Ba₂LaPd₉ (R3̄m, no. 166) by r²SCAN -> ε_2^inter(3 eV) 13, ε_2^inter(5 eV) 6.9